Simulation summary

When HNMe2 adsorbed on β-Si3N4(0001) with 6.0 Si-H and 6.0 NH per nm² (coverage 0.67 per nm², intact) is calculated with r2SCAN+rVV10, the d$_{min}$(H···N) for N-H···N hydrogen bonds donated by the surface is 2.16 Å.